DFT results

We ran RPBE on rescaled r2SCAN geometries on the Ti-N pair (Ti on Al's site and interstitial N) in CuAl2 [I4/mcm] (θ phase structure, 96-site supercell, 4.54 Å apart, sharing no host neighbours, N beside 4 Al) (remark: not checked against measurements) and found that its binding energy E<sub>b</sub> (positive values indicate an attractive interaction) is 0.074 eV.